Relaxed structures from a DFT study of Mn on Ga's site at the threading edge (a-type) dislocation in GaN (P63mc)

They can include metastable forms and reference structures, such as a clean host or a free molecule. Learned potentials proposed many of the starting structures, and made any amorphous part.

The defect in the dipole's cell (Ga339MnN340, charge -2, net moment 4 μB), relaxed in r2SCAN:
680
Lattice="27.1075 0 -0.0001 1.6682 27.6389 -0.0003 0 0 10.3674" pbc="T T T"
Ga 19.485 0.183 -0.001
Ga 22.843 0.229 0.002
Ga 16.126 0.278 0.003
Ga 26.238 0.378 0
Ga 12.728 0.474 0.003
Ga 2.54 0.559 0.001
Ga 5.948 0.717 0.005
Ga 9.321 0.678 0.005
Ga 17.847 2.93 0
Ga 21.157 2.904 -0.001
Ga 14.511 3.052 -0.001
Ga 11.117 3.261 0.001
Ga 7.649 3.489 0.017
Ga 5.601 6.197 0.003
Ga 18.027 8.419 0.001
Ga 21.156 8.379 0
Ga 14.936 8.545 0
Ga 19.618 11.164 0.001
Ga 22.692 11.166 0
Ga 16.572 11.287 0.001
Ga 12.175 14.487 -0.001
Ga 13.744 17.227 0
Ga 4.521 17.371 0
Ga 7.612 17.419 0.001
Ga 10.699 17.37 0.002
Ga 2.882 20.087 0
Ga 12.333 20.1 0.002
Ga 6.033 20.168 0.001
Ga 9.192 20.173 0.002
Ga 17.545 22.55 -0.001
Ga 24.746 22.52 -0.001
Ga 14.179 22.762 0
Ga 4.336 22.856 0
Ga 7.617 22.913 0.001
Ga 10.887 22.882 0.001
Ga 19.462 25.123 0.003
Ga 22.827 25.102 0.002
Ga 16.018 25.336 0.002
Ga 26.278 25.278 0.001
Ga 2.579 25.46 0.001
Ga 12.625 25.534 0.002
Ga 5.951 25.6 0.001
Ga 9.284 25.63 0.002
Ga 21.159 19.257 0.11
N 5.448 6.177 1.932
N 18.03 8.428 1.949
N 21.155 8.384 1.948
N 24.283 8.436 1.946
N 14.943 8.563 1.947
N 27.376 8.583 1.941
N 3.27 8.828 1.923
N 11.933 8.78 1.936
N 9.06 9.114 1.904
N 6.149 9.152 1.894
N 19.622 11.177 1.94
N 22.687 11.178 1.939
N 16.584 11.306 1.942
N 25.73 11.312 1.938
N 1.613 11.55 1.935
N 13.593 11.527 1.941
N 4.57 11.816 1.922
N 10.644 11.789 1.928
N 7.615 11.922 1.915
N 21.154 13.92 1.928
N 18.137 14.03 1.932
N 24.173 14.024 1.93
N 15.168 14.282 1.941
N 27.145 14.287 1.937
N 3.024 14.521 1.935
N 12.188 14.508 1.938
N 9.152 14.647 1.934
N 6.073 14.651 1.933
N 19.668 16.708 1.912
N 22.642 16.696 1.91
N 16.743 17.032 1.938
N 25.568 17.021 1.935
N 1.46 17.244 1.939
N 13.749 17.247 1.942
N 4.517 17.382 1.941
N 7.612 17.429 1.942
N 10.703 17.383 1.943
N 21.161 19.464 1.921
N 18.412 19.771 1.93
N 23.899 19.754 1.927
N 26.898 19.949 1.936
N 15.412 19.97 1.94
N 2.888 20.088 1.945
N 12.327 20.104 1.948
N 6.035 20.167 1.948
N 9.191 20.173 1.949
N 16.13 0.249 1.971
N 19.487 0.163 1.969
N 22.842 0.201 1.969
N 26.237 0.343 1.964
N 12.733 0.438 1.969
N 2.536 0.518 1.965
N 5.95 0.7 1.976
N 9.321 0.658 1.975
N 17.85 2.912 1.964
N 21.156 2.886 1.963
N 24.48 2.947 1.962
N 14.518 3.024 1.966
N 0.739 3.082 1.961
N 11.133 3.216 1.971
N 4.149 3.271 1.967
N 7.659 3.506 1.995
N 19.535 5.625 1.958
N 22.779 5.633 1.956
N 16.292 5.695 1.959
N 26.039 5.72 1.955
N 13.031 5.842 1.96
N 2.209 5.881 1.953
N 9.763 6.09 1.951
N 17.558 22.531 1.97
N 24.735 22.5 1.968
N 14.179 22.744 1.961
N 28.129 22.698 1.958
N 4.337 22.838 1.957
N 7.616 22.898 1.959
N 10.886 22.867 1.96
N 19.442 25.101 1.98
N 22.851 25.079 1.979
N 26.286 25.247 1.965
N 16.013 25.306 1.968
N 2.58 25.427 1.962
N 12.623 25.51 1.967
N 5.951 25.576 1.965
N 9.283 25.609 1.967
N 21.14 22.293 2.088
Ga 19.496 2.009 2.593
Ga 22.828 2.044 2.593
Ga 16.16 2.095 2.594
Ga 26.195 2.179 2.592
Ga 12.78 2.282 2.596
Ga 2.491 2.359 2.593
Ga 9.346 2.532 2.598
Ga 5.941 2.583 2.597
Ga 21.158 4.726 2.593
Ga 17.892 4.753 2.593
Ga 24.434 4.785 2.591
Ga 0.626 4.919 2.589
Ga 14.614 4.867 2.592
Ga 3.975 5.118 2.59
Ga 11.291 5.06 2.596
Ga 7.763 5.449 2.625
Ga 16.438 7.533 2.595
Ga 19.578 7.463 2.594
Ga 22.736 7.471 2.593
Ga 25.883 7.556 2.591
Ga 1.875 7.706 2.585
Ga 13.344 7.672 2.593
Ga 4.856 7.925 2.572
Ga 10.341 7.877 2.582
Ga 7.586 8.143 2.645
Ga 21.155 10.216 2.593
Ga 18.066 10.261 2.594
Ga 24.248 10.269 2.592
Ga 15.017 10.401 2.593
Ga 27.302 10.419 2.588
Ga 12.023 10.615 2.588
Ga 3.186 10.65 2.583
Ga 6.127 10.925 2.576
Ga 9.085 10.896 2.581
Ga 19.619 12.999 2.589
Ga 22.69 12.999 2.588
Ga 16.584 13.138 2.59
Ga 25.731 13.141 2.588
Ga 1.603 13.386 2.586
Ga 13.607 13.369 2.589
Ga 4.584 13.624 2.586
Ga 10.631 13.603 2.589
Ga 7.611 13.715 2.587
Ga 21.153 15.727 2.581
Ga 24.189 15.843 2.582
Ga 18.122 15.851 2.583
Ga 15.18 16.129 2.589
Ga 27.135 16.129 2.586
Ga 3.025 16.348 2.589
Ga 12.189 16.339 2.591
Ga 6.075 16.468 2.59
Ga 9.147 16.464 2.591
Ga 19.703 18.519 2.56
Ga 22.61 18.503 2.558
Ga 16.849 18.885 2.586
Ga 25.46 18.869 2.584
Ga 1.376 19.08 2.588
Ga 13.833 19.086 2.59
Ga 4.479 19.212 2.59
Ga 10.742 19.214 2.592
Ga 7.614 19.257 2.591
Ga 19.255 21.494 2.574
Ga 23.029 21.469 2.573
Ga 15.805 21.779 2.578
Ga 26.493 21.752 2.576
Ga 2.715 21.914 2.585
Ga 12.5 21.933 2.587
Ga 5.99 21.999 2.589
Ga 9.242 22.006 2.59
Ga 21.142 24.152 2.597
Ga 24.605 24.326 2.584
Ga 17.683 24.362 2.584
Ga 28.027 24.524 2.588
Ga 14.275 24.579 2.589
Ga 4.295 24.674 2.59
Ga 7.622 24.739 2.591
Ga 10.932 24.707 2.591
Ga 22.834 26.932 2.592
Ga 19.463 26.955 2.592
Ga 16.061 27.147 2.594
Ga 26.236 27.081 2.592
Ga 2.538 27.261 2.592
Ga 5.943 27.427 2.592
Ga 12.655 27.36 2.594
Ga 9.295 27.464 2.594
N 24.437 4.805 4.549
N 0.639 4.942 4.548
N 16.443 7.529 4.54
N 19.58 7.464 4.541
N 22.735 7.473 4.54
N 25.879 7.554 4.535
N 1.863 7.695 4.525
N 13.356 7.66 4.534
N 4.849 7.9 4.509
N 10.356 7.853 4.519
N 7.582 8.14 4.52
N 18.062 10.248 4.535
N 21.155 10.207 4.535
N 24.252 10.257 4.533
N 15.013 10.381 4.534
N 27.307 10.4 4.529
N 3.192 10.628 4.523
N 12.02 10.593 4.53
N 6.119 10.948 4.494
N 9.091 10.91 4.502
N 19.612 12.981 4.526
N 22.697 12.982 4.525
N 16.569 13.114 4.529
N 25.746 13.119 4.526
N 13.593 13.345 4.532
N 1.618 13.363 4.529
N 4.59 13.62 4.52
N 10.624 13.594 4.524
N 7.611 13.713 4.518
N 21.152 15.699 4.51
N 18.102 15.819 4.516
N 24.209 15.812 4.513
N 15.169 16.103 4.532
N 27.147 16.105 4.529
N 3.033 16.335 4.53
N 12.181 16.323 4.533
N 6.078 16.461 4.53
N 9.144 16.457 4.531
N 22.638 18.445 4.473
N 19.672 18.461 4.476
N 25.462 18.839 4.524
N 16.848 18.853 4.527
N 1.376 19.066 4.536
N 13.834 19.069 4.538
N 4.48 19.207 4.539
N 10.742 19.207 4.54
N 7.614 19.254 4.54
N 26.504 21.761 4.549
N 2.716 21.924 4.549
N 5.99 22.008 4.549
N 9.243 22.013 4.55
N 19.497 2.036 4.558
N 16.158 2.124 4.559
N 22.831 2.073 4.556
N 26.196 2.213 4.553
N 12.777 2.316 4.561
N 2.491 2.394 4.557
N 9.35 2.529 4.57
N 5.933 2.571 4.569
N 21.16 4.743 4.55
N 17.892 4.769 4.552
N 14.605 4.885 4.554
N 4.029 5.144 4.559
N 11.246 5.089 4.566
N 7.688 5.317 4.607
N 19.193 21.51 4.574
N 23.095 21.486 4.571
N 15.796 21.784 4.551
N 12.5 21.939 4.551
N 21.14 24.206 4.593
N 17.674 24.401 4.558
N 24.613 24.368 4.556
N 14.271 24.603 4.556
N 28.031 24.556 4.553
N 4.296 24.696 4.554
N 10.931 24.723 4.556
N 7.622 24.754 4.555
N 19.46 26.992 4.564
N 22.837 26.968 4.563
N 26.24 27.12 4.557
N 16.056 27.183 4.561
N 2.541 27.297 4.556
N 5.941 27.445 4.559
N 12.654 27.38 4.561
N 9.294 27.477 4.562
Ga 5.726 6.211 5.146
Ga 6.162 9.143 5.127
Ga 9.034 9.092 5.134
Ga 19.485 0.184 5.188
Ga 22.841 0.227 5.185
Ga 16.127 0.276 5.187
Ga 26.238 0.379 5.184
Ga 12.728 0.474 5.187
Ga 2.542 0.56 5.184
Ga 5.947 0.713 5.183
Ga 9.323 0.674 5.185
Ga 17.847 2.93 5.184
Ga 21.157 2.903 5.184
Ga 24.484 2.971 5.182
Ga 0.747 3.117 5.179
Ga 14.511 3.051 5.183
Ga 4.17 3.321 5.177
Ga 11.113 3.261 5.182
Ga 7.651 3.469 5.18
Ga 19.534 5.631 5.182
Ga 22.784 5.641 5.181
Ga 16.28 5.7 5.181
Ga 26.056 5.73 5.177
Ga 2.27 5.896 5.166
Ga 12.988 5.851 5.175
Ga 9.572 6.137 5.17
Ga 18.026 8.418 5.184
Ga 21.156 8.378 5.184
Ga 24.289 8.428 5.182
Ga 14.934 8.544 5.183
Ga 27.389 8.565 5.178
Ga 11.913 8.744 5.18
Ga 3.297 8.783 5.172
Ga 19.618 11.163 5.184
Ga 22.693 11.165 5.183
Ga 16.571 11.286 5.184
Ga 25.743 11.292 5.181
Ga 1.629 11.519 5.176
Ga 13.579 11.498 5.18
Ga 4.578 11.8 5.169
Ga 10.633 11.769 5.172
Ga 7.614 11.903 5.168
Ga 21.154 13.903 5.182
Ga 18.123 14.009 5.183
Ga 24.188 14.004 5.181
Ga 15.152 14.258 5.18
Ga 27.161 14.264 5.178
Ga 3.036 14.504 5.179
Ga 12.175 14.488 5.181
Ga 6.077 14.637 5.178
Ga 9.146 14.631 5.179
Ga 19.655 16.674 5.179
Ga 22.656 16.664 5.178
Ga 16.736 17.014 5.178
Ga 25.575 17.004 5.176
Ga 1.464 17.229 5.182
Ga 13.745 17.229 5.184
Ga 4.52 17.372 5.183
Ga 7.612 17.42 5.184
Ga 10.7 17.371 5.185
Ga 18.446 19.748 5.178
Ga 23.864 19.731 5.174
Ga 26.875 19.941 5.182
Ga 15.435 19.959 5.184
Ga 2.878 20.087 5.183
Ga 12.337 20.1 5.185
Ga 6.032 20.168 5.185
Ga 9.194 20.173 5.185
Ga 21.127 22.334 5.241
Ga 24.727 22.527 5.177
Ga 17.562 22.558 5.18
Ga 28.119 22.721 5.179
Ga 14.19 22.761 5.181
Ga 4.333 22.856 5.182
Ga 7.617 22.912 5.184
Ga 10.891 22.881 5.184
Ga 19.439 25.128 5.196
Ga 22.849 25.105 5.195
Ga 16.016 25.336 5.187
Ga 26.28 25.278 5.185
Ga 2.579 25.46 5.184
Ga 12.627 25.532 5.185
Ga 5.95 25.598 5.184
Ga 9.284 25.627 5.185
Ga 21.16 19.187 5.299
N 6.118 9.206 7.05
N 26.24 0.346 7.148
N 2.54 0.523 7.149
N 17.847 2.913 7.148
N 21.156 2.887 7.147
N 24.484 2.949 7.145
N 14.51 3.029 7.149
N 0.747 3.086 7.144
N 4.168 3.273 7.147
N 19.532 5.625 7.142
N 22.784 5.633 7.14
N 16.278 5.695 7.144
N 26.058 5.721 7.139
N 12.986 5.845 7.145
N 2.268 5.884 7.137
N 5.69 6.156 7.141
N 18.028 8.427 7.133
N 21.156 8.383 7.132
N 24.288 8.435 7.13
N 14.935 8.561 7.131
N 27.39 8.579 7.125
N 3.3 8.806 7.111
N 11.916 8.771 7.121
N 9.097 9.167 7.058
N 19.623 11.176 7.124
N 22.688 11.177 7.123
N 16.583 11.305 7.126
N 25.732 11.31 7.122
N 1.616 11.542 7.119
N 13.594 11.524 7.124
N 4.555 11.833 7.101
N 10.661 11.808 7.106
N 7.615 11.934 7.1
N 21.154 13.922 7.111
N 18.138 14.03 7.117
N 24.174 14.025 7.114
N 15.169 14.28 7.124
N 27.146 14.283 7.12
N 3.019 14.526 7.117
N 12.194 14.514 7.121
N 6.07 14.656 7.116
N 9.154 14.652 7.117
N 19.668 16.713 7.098
N 22.643 16.701 7.096
N 16.741 17.029 7.119
N 25.57 17.017 7.116
N 1.458 17.245 7.123
N 13.751 17.248 7.125
N 4.516 17.384 7.125
N 7.612 17.431 7.126
N 10.704 17.385 7.126
N 21.161 19.467 7.09
N 23.909 19.741 7.099
N 18.402 19.761 7.103
N 26.901 19.949 7.121
N 15.41 19.97 7.124
N 2.889 20.089 7.128
N 12.326 20.105 7.131
N 6.035 20.167 7.132
N 9.19 20.173 7.133
N 17.533 22.541 7.141
N 24.759 22.509 7.138
N 14.174 22.746 7.141
N 28.135 22.701 7.138
N 4.338 22.838 7.14
N 7.616 22.897 7.142
N 10.885 22.866 7.142
N 26.29 25.25 7.149
N 2.582 25.429 7.145
N 12.623 25.509 7.15
N 5.949 25.572 7.148
N 9.282 25.603 7.15
N 19.486 0.162 7.155
N 22.844 0.203 7.151
N 16.126 0.253 7.153
N 12.727 0.444 7.153
N 9.321 0.647 7.157
N 5.946 0.681 7.156
N 11.111 3.225 7.153
N 7.644 3.446 7.169
N 9.591 6.11 7.157
N 21.131 22.314 7.205
N 19.428 25.107 7.16
N 22.862 25.083 7.16
N 16.008 25.311 7.152
Ga 19.495 2.011 7.778
Ga 22.83 2.047 7.777
Ga 16.155 2.1 7.779
Ga 26.199 2.183 7.776
Ga 12.771 2.291 7.78
Ga 2.497 2.365 7.777
Ga 5.934 2.547 7.785
Ga 9.343 2.512 7.787
Ga 21.159 4.727 7.776
Ga 17.886 4.754 7.777
Ga 24.442 4.787 7.774
Ga 0.654 4.922 7.769
Ga 14.592 4.87 7.775
Ga 4.048 5.119 7.756
Ga 11.226 5.07 7.772
Ga 7.666 5.316 7.83
Ga 16.433 7.533 7.778
Ga 19.577 7.463 7.778
Ga 22.739 7.471 7.777
Ga 25.891 7.556 7.775
Ga 1.892 7.704 7.771
Ga 13.333 7.672 7.778
Ga 4.905 7.92 7.755
Ga 10.313 7.884 7.772
Ga 21.156 10.215 7.777
Ga 18.066 10.261 7.778
Ga 24.249 10.268 7.776
Ga 15.017 10.4 7.777
Ga 27.303 10.416 7.773
Ga 3.191 10.642 7.764
Ga 12.024 10.613 7.77
Ga 6.106 10.978 7.768
Ga 9.108 10.95 7.77
Ga 19.619 12.999 7.774
Ga 22.69 13 7.773
Ga 16.584 13.138 7.774
Ga 25.731 13.14 7.772
Ga 1.605 13.382 7.769
Ga 13.607 13.367 7.772
Ga 4.577 13.637 7.772
Ga 10.638 13.617 7.774
Ga 7.612 13.729 7.772
Ga 21.153 15.729 7.766
Ga 24.189 15.844 7.767
Ga 18.123 15.852 7.769
Ga 15.179 16.126 7.772
Ga 27.137 16.126 7.77
Ga 12.191 16.343 7.776
Ga 3.023 16.351 7.774
Ga 6.075 16.472 7.775
Ga 9.148 16.469 7.776
Ga 19.705 18.527 7.754
Ga 22.607 18.511 7.752
Ga 16.841 18.877 7.771
Ga 25.47 18.86 7.768
Ga 1.379 19.08 7.773
Ga 13.831 19.086 7.775
Ga 4.48 19.213 7.774
Ga 10.742 19.215 7.776
Ga 7.614 19.258 7.775
Ga 19.157 21.486 7.774
Ga 23.136 21.457 7.773
Ga 15.787 21.78 7.767
Ga 26.512 21.752 7.765
Ga 2.719 21.914 7.769
Ga 12.496 21.933 7.771
Ga 5.991 21.999 7.772
Ga 9.241 22.006 7.773
Ga 21.14 24.185 7.801
Ga 24.613 24.332 7.777
Ga 17.674 24.369 7.778
Ga 28.03 24.526 7.773
Ga 14.272 24.58 7.775
Ga 4.295 24.672 7.774
Ga 7.621 24.736 7.775
Ga 10.932 24.706 7.775
Ga 22.838 26.936 7.783
Ga 19.458 26.961 7.784
Ga 26.239 27.085 7.776
Ga 16.057 27.153 7.778
Ga 2.541 27.264 7.776
Ga 5.94 27.419 7.777
Ga 12.655 27.357 7.779
Ga 9.294 27.456 7.778
Ga 7.596 8.466 7.875
N 19.497 2.039 9.742
N 16.156 2.128 9.742
N 22.833 2.077 9.739
N 26.196 2.213 9.737
N 12.777 2.316 9.744
N 2.488 2.393 9.74
N 21.159 4.744 9.733
N 17.892 4.77 9.734
N 24.436 4.806 9.73
N 0.633 4.94 9.726
N 14.606 4.886 9.733
N 4.004 5.132 9.714
N 11.253 5.085 9.73
N 16.443 7.529 9.723
N 19.58 7.464 9.725
N 22.735 7.473 9.723
N 25.878 7.555 9.718
N 1.862 7.695 9.709
N 13.357 7.661 9.717
N 4.848 7.904 9.678
N 10.358 7.857 9.699
N 7.593 8.169 9.661
N 18.062 10.249 9.719
N 21.155 10.207 9.718
N 24.251 10.258 9.716
N 15.013 10.382 9.718
N 27.306 10.401 9.713
N 3.192 10.629 9.703
N 12.02 10.594 9.711
N 6.119 10.934 9.686
N 9.094 10.904 9.69
N 19.612 12.982 9.71
N 22.696 12.983 9.709
N 16.57 13.115 9.713
N 25.745 13.12 9.71
N 13.592 13.344 9.715
N 1.619 13.362 9.711
N 4.592 13.615 9.705
N 10.623 13.593 9.709
N 7.611 13.708 9.702
N 21.152 15.702 9.693
N 18.105 15.824 9.701
N 24.205 15.817 9.698
N 15.165 16.097 9.715
N 27.151 16.099 9.712
N 3.035 16.333 9.715
N 12.179 16.322 9.717
N 6.079 16.459 9.714
N 9.143 16.455 9.715
N 19.677 18.475 9.668
N 22.631 18.461 9.665
N 16.829 18.837 9.71
N 25.48 18.823 9.707
N 1.384 19.063 9.719
N 13.825 19.067 9.722
N 4.483 19.206 9.723
N 10.739 19.206 9.724
N 7.614 19.253 9.724
N 19.066 21.475 9.726
N 23.222 21.451 9.723
N 15.769 21.785 9.737
N 26.53 21.762 9.734
N 2.724 21.924 9.733
N 12.491 21.939 9.735
N 5.992 22.007 9.733
N 9.241 22.013 9.733
N 21.14 24.272 9.748
N 17.671 24.402 9.747
N 24.616 24.369 9.745
N 14.268 24.605 9.741
N 28.034 24.557 9.737
N 4.298 24.697 9.738
N 10.929 24.724 9.74
N 7.622 24.755 9.739
N 22.846 26.98 9.75
N 26.242 27.121 9.74
N 16.053 27.185 9.744
N 2.542 27.297 9.739
N 5.942 27.446 9.744
N 12.651 27.383 9.746
N 9.293 27.479 9.746
N 9.348 2.534 9.758
N 5.931 2.575 9.758
N 7.676 5.335 9.78
N 19.451 27.004 9.751
Mn 21.139 22.222 10.336
Ga 24.484 2.972 10.365
Ga 0.744 3.116 10.364
Ga 4.16 3.317 10.366
Ga 19.534 5.631 10.365
Ga 22.783 5.642 10.364
Ga 16.282 5.701 10.363
Ga 26.051 5.73 10.359
Ga 2.251 5.893 10.351
Ga 12.995 5.851 10.357
Ga 9.618 6.127 10.356
Ga 24.289 8.429 10.365
Ga 27.387 8.566 10.363
Ga 11.918 8.747 10.363
Ga 3.293 8.787 10.354
Ga 6.159 9.123 10.353
Ga 9.047 9.086 10.36
Ga 25.743 11.293 10.365
Ga 1.63 11.52 10.36
Ga 13.579 11.498 10.365
Ga 4.58 11.794 10.361
Ga 10.634 11.768 10.364
Ga 7.613 11.898 10.357
Ga 21.154 13.907 10.365
Ga 18.125 14.012 10.366
Ga 24.186 14.008 10.364
Ga 15.151 14.256 10.365
Ga 27.163 14.261 10.362
Ga 3.037 14.501 10.364
Ga 6.078 14.635 10.364
Ga 9.145 14.629 10.365
Ga 19.66 16.688 10.36
Ga 22.65 16.677 10.359
Ga 16.731 17.007 10.364
Ga 25.58 16.997 10.362
Ga 1.466 17.226 10.366
Ga 18.417 19.743 10.36
Ga 23.892 19.725 10.359
Ga 26.884 19.939 10.364
Ga 15.426 19.958 10.366
Ga 28.129 22.721 10.366
